Simulation summary

CaFeOS (#186)
functional: DFT (r2SCAN)
TCW: -268 K

MnIr3 (#65)
functional: DFT (r2SCAN)
average Mn Bader charge: 0.96 e
average Ir Bader charge: -0.32 e

GaAl3O6 (#148)
functional: DFT (r2SCAN)
pressure derivative of the band gap: 47.7 meV/GPa
calculated V(dE_g/dV): -12.0 eV
calculated hydrostatic deformation potential of the lowest direct gap (dE/d ln V): -12.0 eV
bulk modulus under hydrostatic loading: 251 GPa

Bi4Po3Se3 (#8)
functional: r2SCAN+rVV10
minimum Bi–Se interatomic distance: 2.85 angstrom
minimum Bi–Po interatomic distance: 3.11 angstrom

Cu2MgTiS4 (#121)
functional: hybrid DFT (HSE06)
calculated band gap Eg: 1.9 eV

Y2O2Te (#70)
functional: r2SCAN shifted to the HSE06 gap
refractive index extrapolated to infinite wavelength: 2.45
ion-clamped dielectric constant: 6.00
RI at 589 nm: 2.58
birefringence Δn at long wavelengths: 0.166
Δn(589 nm): 0.204
direct absorption onset at α = 1 μm⁻¹: 3.44 eV

C8H7N3 (P21/c)
functional: r2SCAN+rVV10
electron effective mass at 2° from the a axis: 3.0 m_e
me* along b: 4.7 m_e
electron effective mass at 2° from the normal to the ab plane: 20 m_e

Pd2IrO6 (#58)
functional: DFT (r2SCAN)
μ0M: 0.12 T
spin polarization at the Fermi level: -77 %